| Compound | Case | Method | Remark | C_Q(¹⁷O) [MHz] |
|---|---|---|---|---|
| low-density amorphous InGaZnO4 (5.53 g/cm³) | O atom (bonded to 2 In and 2 Zn at 1.89 to 2.19 Å), melt-quench model no. 4, without defects | HSE06 on r2SCAN geometries | such values missed their lab check; a learned potential made the glass | -1.64 |